{"compound": "CaRuCoAs2 (100) surface", "space_group": "I-4m2, no. 119", "system": "7.9 Å film", "method": "OFR2", "work function φ [eV]": 4.18}
{"compound": "NiCu3", "space_group": "C2/m, no. 12", "method": "r2SCAN meta-GGA", "cell length a [Å]": 5.049, "b-axis lattice constant [Å]": 5.049, "length of lattice vector c [Å]": 7.422}
{"compound": "BaVAsO6", "space_group": "P312, no. 149", "system": "neutral interstitial Li atom, 27-atom cell", "method": "r2SCAN meta-GGA", "maximum atomic displacement in the host lattice [Å]": 0.134}
{"compound": "Ag2HgGeTe2S2", "space_group": "C2, no. 5", "method": "PBEsol+D3(BJ)", "remark": "doubtful: it includes the strain energy of another functional's geometry", "excess enthalpy over a mechanical mixture of I-4 Ag2HgGeTe4 and I-4 Ag2HgGeS4 [meV atom⁻¹]": 24.73}
{"compound": "ScGaO3", "space_group": "P63/mmc", "system": "(10-10) surface, 8.6 Å film", "method": "GGA-PBEsol", "ionization potential (IP) [eV]": 5.28}
{"compound": "SrLaAgIn", "space_group": "F-43m", "system": "(110) surface, 11.0 Å film", "method": "HSE06 hybrid DFT", "remark": "doubtful: it includes the strain energy of another functional's geometry", "specific surface energy [J/m²]": 0.63}
{"compound": "LaYSeS", "space_group": "R3m, no. 160", "system": "Hf at the Y position, 1 in 7", "method": "GAM", "remark": "doubtful: it includes the strain energy of another functional's geometry", "substitution energy [eV]": 2.29}
{"compound": "InSnSb2", "space_group": "R-3m, no. 166", "system": "Ga at the In position, 1 in 7", "method": "r2SCAN meta-GGA", "cell length a [Å]": 4.315, "length of lattice vector c [Å]": 21.01, "⟨d⟩ from the doped site to its 6 NNs [Å]": 2.952, "atomic volume change ΔΩ/Ω0 [%]": -1.138}
{"compound": "MgZn3Se3Te", "space_group": "P3m1, no. 156", "system": "Bi at the Te position, 1 in 4", "method": "r2SCAN meta-GGA", "remark": "doubtful: the moment doesn't fit the electron count, so bands are partly filled on this k-mesh", "total magnetization of the cell [μB]": 0.556, "largest on-site spin moment [μB]": 0.138}
{"compound": "Sr3MgIn2", "space_group": "P4/mmm", "method": "PET-OMat-S (machine-learned potential)", "remark": "doubtful: it relaxed to a cell whose proportions differ from the given one's by over 8%", "bulk modulus K [GPa]": 26}
{"compound": "ordered ZnS0.5Te0.5 (11-20) surface", "space_group": "R3m, no. 160", "system": "6.1 Å film", "method": "WC", "ionization potential (IP) [eV]": 5.54}
{"compound": "TiPt3SSe7", "space_group": "Cm, no. 8", "system": "neutral Pt monovacancy (site 2 of 3), 24-atom cell, from the pure elements", "method": "r2SCAN+D3(BJ)", "defect formation enthalpy ΔHf [eV]": 3.21}
{"compound": "Ag3Te", "space_group": "P63/mmc", "system": "(0001) surface, 4.7 Å film", "method": "HISS", "electron affinity (EA) [eV]": 3.78}
{"compound": "Mg3Y3Cu2Ga", "space_group": "P-62m", "method": "GGA-PBEsol", "GH [GPa]": 27.00, "Young's modulus E in the Hill approximation [GPa]": 70.96, "single-crystal elastic constant C11 [GPa]": 89.54, "single-crystal elastic constant C12 [GPa]": 43.04, "single-crystal elastic constant C13 [GPa]": 56.91, "single-crystal elastic constant C33 [GPa]": 79.78}
{"compound": "Pb4CdS5", "space_group": "I4/m, no. 87", "method": "r2SCAN+SOC", "cell volume per atom [Å^3/atom]": 25.4}
{"compound": "Ca5Bi3", "space_group": "P63/mcm, no. 193", "system": "neutral Ca-on-Bi antisite, 32-atom cell", "method": "TASK", "density of states N(E) averaged over approximately EF ± 0.4 eV [states/eV per atom]": 0.262}
{"compound": "Ca2Ni2GaC", "space_group": "Immm, no. 71", "method": "GGA-PBEsol", "remark": "without LO-TO splitting", "highest-frequency Γ mode without LO–TO splitting [cm^-1]": 903}
{"compound": "ScHfZn2", "space_group": "Fm-3m, no. 225", "method": "PET-OMAD-S (machine-learned potential)", "GH [GPa]": 45.38, "Young's modulus E in the Hill approximation [GPa]": 117.7, "single-crystal elastic constant C11 [GPa]": 125.2, "single-crystal elastic constant C12 [GPa]": 81.90, "single-crystal elastic constant C44 [GPa]": 74.15, "ν (Hill average)": 0.296}
{"compound": "Ba3In2Ge4 (110) surface", "space_group": "C2/m, no. 12", "system": "8.4 Å film", "method": "PBEsol+D3", "electron affinity (EA) [eV]": 2.74}
{"compound": "Mg2MnPd3", "space_group": "P-3m1", "system": "(10-10) surface, 11.4 Å film", "method": "r2SCAN meta-GGA", "remark": "not the ground state", "specific surface energy [J/m²]": 1.45}
{"compound": "monoclinic gallium(III) oxide", "system": "Zr at the Ga position (4-fold site), 1 in 12", "method": "r2SCAN+D3(BJ)-ATM", "substitution energy [eV]": -1.25}
{"compound": "V7Co (100) surface", "space_group": "I4/mmm, no. 139", "system": "6.2 Å film", "method": "HSE12s", "work function φ [eV]": 4.81}
{"compound": "CuO2Br", "system": "(11-20) slab, about 9 Å thick (on the ordered crystal's own axes)", "method": "BLYP", "magnetic moment [Bohr magnetons per atom]": 0.00}
{"compound": "Ag4CuIn3 (11-20) surface", "space_group": "P3m1, no. 156", "system": "4.6 Å film", "method": "HSE06 hybrid DFT", "theoretical band gap [eV]": 0.00}
{"compound": "SrPd2As4", "space_group": "I4/mmm, no. 139", "method": "OFR2", "formation energy from the elements [eV/atom]": -0.44}
{"compound": "Cs3RbNi2Bi4", "space_group": "Amm2", "method": "r2SCAN meta-GGA", "cell volume per atom [Å^3/atom]": 38.8}
{"compound": "K2Rh2Se3S", "space_group": "Cm, no. 8", "method": "GGA-PBEsol", "hole effective mass (harmonic mean over directions) [m_0]": 1.289, "GH [GPa]": 31.98, "Young's modulus E in the Hill approximation [GPa]": 81.69, "highest zone-center phonon frequency of the computed cell [cm^-1]": 297.1, "excess enthalpy over a mechanical mixture of P-3m1 KRhSe2 and P-3m1 KRhS2 [meV atom⁻¹]": 7.878, "ν (Hill average)": 0.277}
{"compound": "TaRh8 (100) surface", "space_group": "I4/mmm, no. 139", "system": "8.1 Å film", "method": "N12", "work function φ [eV]": 4.12}
{"compound": "PdZn5", "space_group": "P-62m, no. 189", "method": "mBEEF", "density of states N(E) averaged over approximately EF ± 0.4 eV [states/eV per atom]": 0.241}
{"compound": "Ca3InO (11-20) surface", "space_group": "P63/mmc, no. 194", "system": "6.8 Å film", "method": "HISS", "remark": "doubtful: it includes the strain energy of another functional's geometry", "specific surface energy [J/m²]": 0.84}
{"compound": "Ir2Co (100) surface", "space_group": "C2/m, no. 12", "system": "18.6 Å film", "method": "SOGGA", "density of states N(E) averaged over approximately EF ± 0.2 eV [states/eV per atom]": 1.288, "spin polarisation of the electronic states near the Fermi level [%]": -5.84, "largest on-site spin moment [μB]": 1.592}
{"compound": "CaZnSn", "space_group": "Pnma, no. 62", "method": "MACE-MPA-0 (machine-learned potential)", "bulk modulus K [GPa]": 44}